Compound, Symmetry, Case, Functional, Remark, Result
Ba2WAlO6, Fm-3m, -, DFT (PBEsol), -, D(E) averaged from about 0.2 eV below to about 0.2 eV above E_F 0.466 states/eV per atom; Hill-averaged shear modulus G_H 101.2 GPa; aggregate Young's modulus Y (VRH) 255.8 GPa; C11 286.2 GPa; C12 128.4 GPa; C44 119.5 GPa
Fe2CoPt3, P2/m, -, optB88-vdW+SOC, -, D(E) averaged from about 0.2 eV below to about 0.2 eV above E_F 0.940 states/eV per atom; largest single-site spin moment (m_max) 2.890 Bohr magnetons; largest single-atom μ_orb (magnitude) 0.077 Bohr magnetons
SrCdCu2As2, P-3m1, -, SCAN, -, D(E) averaged from about 0.2 eV below to about 0.2 eV above E_F 0.120 states/eV per atom
Ta5Mo, Cmmm, -, LAK, -, D(E) averaged from about 0.2 eV below to about 0.2 eV above E_F 1.014 states/eV per atom
TaMo, Pm-3m, on the lattice of MoW, PBEsol+SOC, -, D(E) averaged from about 0.2 eV below to about 0.2 eV above E_F 0.504 states/eV per atom
Pb2CaNSb, P4/mmm, -, DFT (PBEsol), -, D(E) averaged from about 0.2 eV below to about 0.2 eV above E_F 0.378 states/eV per atom
WTi, Cmm2, on the lattice of WMo, r2SCAN meta-GGA, -, D(E) averaged from about 0.2 eV below to about 0.2 eV above E_F 1.261 states/eV per atom
Hf3WCo2Ge3, Amm2, keeping the Ti3WCo2Ge3 lattice, DFT (PBEsol), -, D(E) averaged from about 0.2 eV below to about 0.2 eV above E_F 0.488 states/eV per atom
UV2, Fd-3m, uniaxial [001] strain of +3%, DFT (PBEsol), -, D(E) averaged from about 0.2 eV below to about 0.2 eV above E_F 1.966 states/eV per atom; strain energy per atom 6.871 meV atom⁻¹; uniaxial normal stress (compression negative) 4.713 GPa
GeSnS2Te2, P-3m1, -, r²SCAN+rVV10, -, D(E) averaged from about 0.2 eV below to about 0.2 eV above E_F 0.432 states/eV per atom
BaYCu2Ga2, P-3m1, uniaxial [1-100] strain of -2.4%, r2SCAN meta-GGA, -, D(E) averaged from about 0.2 eV below to about 0.2 eV above E_F 0.650 states/eV per atom; strain energy per atom 3.428 meV atom⁻¹; uniaxial normal stress (compression negative) -1.914 GPa
CuMg3O4, R-3m, keeping the CdMg3O4 lattice, MS-PBEl, -, D(E) averaged from about 0.2 eV below to about 0.2 eV above E_F 0.537 states/eV per atom; spin polarization ratio near the Fermi energy -100 %; largest single-site spin moment (m_max) 0.647 Bohr magnetons
V3Fe2Pt, P3m1, on the lattice of Mn3Fe2Pt, HSE06 hybrid DFT, -, D(E) averaged from about 0.2 eV below to about 0.2 eV above E_F 0.723 states/eV per atom
WPtNi2Ge2, P4mm, -, optPBE-vdW, -, D(E) averaged from about 0.2 eV below to about 0.2 eV above E_F 0.687 states/eV per atom
Sc4As3S, Cmmm, -, HSE06 hybrid DFT, -, D(E) averaged from about 0.2 eV below to about 0.2 eV above E_F 0.191 states/eV per atom
Nb8Cr, I4/mmm, -, mBEEF, -, D(E) averaged from about 0.2 eV below to about 0.2 eV above E_F 1.357 states/eV per atom
NiBiNO, P4/nmm, 6 GPa, r2SCAN meta-GGA, -, D(E) averaged from about 0.2 eV below to about 0.2 eV above E_F 0.211 states/eV per atom
In5CN4, I4/m, +0.75% biaxial strain in the (110) plane, r2SCAN meta-GGA, -, "D(E) averaged from about 0.2 eV below to about 0.2 eV above E_F 0.469 states/eV per atom; strain energy per atom 1.279 meV atom⁻¹; average in-plane normal stress (+ tensile, − compressive) 2.261 GPa"
TiVO4, I-4m2, -, LAK, -, D(E) averaged from about 0.2 eV below to about 0.2 eV above E_F 0.544 states/eV per atom; spin polarization ratio near the Fermi energy 100 %; largest single-site spin moment (m_max) 1.052 Bohr magnetons
InNi5, P-62m, -, DFT (PBEsol), -, D(E) averaged from about 0.2 eV below to about 0.2 eV above E_F 1.392 states/eV per atom; spin polarization ratio near the Fermi energy -51.70 %; largest single-site spin moment (m_max) 0.340 Bohr magnetons
Hf3ScAs2, P-4m2, -, r2SCAN meta-GGA, -, D(E) averaged from about 0.2 eV below to about 0.2 eV above E_F 0.685 states/eV per atom
Ta6FeAl2, P-62m, keeping the Zr6FeAl2 lattice, r2SCAN meta-GGA, -, D(E) averaged from about 0.2 eV below to about 0.2 eV above E_F 0.749 states/eV per atom
NpOSe, P4/nmm, uniaxial [100] strain of +0.8%, r2SCAN meta-GGA, "doubtful: the cells may be in different spin or electronic states, so their differences needn't come from the stated change", D(E) averaged from about 0.2 eV below to about 0.2 eV above E_F 0.896 states/eV per atom; spin polarization ratio near the Fermi energy 98.71 %; largest single-site spin moment (m_max) 3.184 Bohr magnetons
HfNbS3Te, P3m1, -, HSE06 hybrid DFT, doubtful, D(E) averaged from about 0.2 eV below to about 0.2 eV above E_F 0.321 states/eV per atom